monoclinic Pb2Sn2S3Te (space group Cm, #8) / DFT-PBEsol / ΔEf -0.44 eV atom⁻¹